With HSE06 hybrid DFT, we obtain for SnSbAs2 [R3m] (remark: doubtful: the average over energy may be far from the value at the Fermi level itself, and can even change the other way) a density of states N(E) averaged over approximately E_F ± 0.4 eV of 0.363 states/eV per atom.